DFT results

DFT (r2SCAN) run on Sn2CuLa (Cmcm) finished: electric field gradient V_zz at La = -3.10 ×10²¹ V/m², electric field gradient asymmetry η at the lanthanum nucleus = 0.66, absolute value of the nuclear quadrupole coupling constant of lanthanum = 15.4 MHz, highest La NQR frequency = 3.15 MHz, electric field gradient V_zz at Cu = -0.57 ×10²¹ V/m², electric field gradient asymmetry η at the copper nucleus = 0.34
DFT (r2SCAN) run on NpSr2K3O6 (C2/m), 237Np Mössbauer resonance finished: Np isomer shift δ (vs. NpAl2) = -36 mm/s
DFT (r2SCAN) run on Al2Au4MnMg (R-3m) finished: Mn 3d PDOS at E_F (states/eV/Mn atom) = 0.33, Au 5d PDOS at E_F (states/eV/Au atom) = 0.062, Al 3p PDOS at E_F (states/eV/Al atom) = 0.33
r²SCAN+U shifted to the HSE06 gap run on CrBaSi4O10 (P4/ncc) finished: direct absorption edge (α = 1 μm⁻¹) = 4.92 eV, theoretical excess of the optical onset over the energy gap = 0.66 eV, direct absorption edge (α = 10 μm⁻¹) = 5.76 eV, direct-transition absorption coefficient α(589 nm) = 0.00 per μm, theoretical maximum power conversion efficiency of a 0.5 μm thick solar cell from direct absorption = 0.0 %
DFT (r2SCAN) run on Zn12Au7Sr2 (P-6) finished: theoretical band gap E_g = 0.00 eV
DFT (r2SCAN) run on PdRhNi (I4mm) finished: formation energy = 0.03 eV atom⁻¹
r²SCAN+U run on Co3SbP4O16 (Pm) finished: electric field gradient V_zz at Sb = 11.9 ×10²¹ V/m², electric field gradient asymmetry η at the antimony nucleus = 0.64, absolute value of the nuclear quadrupole coupling constant of antimony = 156 MHz, highest Sb NQR frequency = 43.9 MHz
DFT (r2SCAN) run on Zn5Mg6Sr3 (Pmmn) finished: mean atoms-in-molecules (AIM) charge on Sr = 1.25 e, mean atoms-in-molecules (AIM) charge on Mg = 1.16 e, mean atoms-in-molecules (AIM) charge on Zn = -2.15 e
r²SCAN+rVV10 shifted to the HSE06 gap run on (CH3NH3)2AgInBr6 (P-3) finished: index of refraction at 589 nm for light polarized perpendicular to the c-axis = 1.86, c-axis refractive index at 589 nm = 1.90
DFT (r2SCAN) run on Pt4Rh (R-3m) finished: ħω_p = 6.82 eV, rms Fermi velocity ⟨v_F²⟩^(1/2) = 4.67 ×10⁵ m/s, ρ_0λ product = 5.64 ×10⁻¹⁶ Ω m², ω_p,min = 5.18 eV, maximum Drude plasma frequency = 7.50 eV, ρλ product along the best axis = 4.61 ×10⁻¹⁶ Ω m²
r²SCAN+U run on Co2CuF9 (C2) finished: m_e*[010] = 1.1 m_e, m_e* along a = 1.4 m_e
DFT (r2SCAN) run on SnCu6Y12 (Im-3) finished: mean atomic volume = 25.5 A^3/atom